Calculated properties

[r2SCAN+U] Co₂Mn₃O₈ in #31: calculated density = 5.18 g/cm^3, energy relative to the most stable decomposition products = -9 meV atom⁻¹ [observed: density = 5.13 g/cm³ (orthorhombic)]
[DFT-r2SCAN] La₃Ni₂Cu₃ in #189: calculated density = 6.90 g/cm^3, energy relative to the most stable decomposition products = 57 meV atom⁻¹, atomization energy per atom = 4.27 eV/atom, total DOS at the Fermi energy = 0.72 per eV per atom
[r2SCAN+rVV10] K7O2Cl3 in I4/mmm: calculated density = 2.07 g/cm^3, energy relative to the most stable decomposition products = 36 meV atom⁻¹, atomization energy per atom = 3.06 eV/atom
[DFT-r2SCAN] Nb4AlC2 in P63/mmc: calculated density = 6.98 g/cm^3, energy relative to the most stable decomposition products = -5 meV atom⁻¹, atomization energy per atom = 6.97 eV/atom, total DOS at the Fermi energy = 0.25 per eV per atom
[DFT-r2SCAN] RhPSe in #61: calculated density = 7.00 g/cm^3, energy relative to the most stable decomposition products = 5 meV atom⁻¹, atomization energy per atom = 4.53 eV/atom [observed: RhPSe (pyrite type, P213): density = 7.26 g/cm³ (298 K, ordered, X-ray density)]
[DFT-r2SCAN] Y₂RuGe₂ in #12: calculated density = 6.83 g/cm^3, energy relative to the most stable decomposition products = 1 meV atom⁻¹, atomization energy per atom = 5.34 eV/atom, total DOS at the Fermi energy = 0.50 per eV per atom
[r2SCAN+rVV10] LiPN2 in I-42d: calculated density = 2.97 g/cm^3, energy relative to the most stable decomposition products = -216 meV atom⁻¹, atomization energy per atom = 4.70 eV/atom
[DFT-r2SCAN] θ-CuAl₂: calculated density = 4.53 g/cm^3, energy relative to the most stable decomposition products = 49 meV atom⁻¹, atomization energy per atom = 3.86 eV/atom, total DOS at the Fermi energy = 0.32 per eV per atom [observed: density = 4.42 g/cm³ (khatyrkite, calculated from X-ray cell, natural crystal with minor Zn)]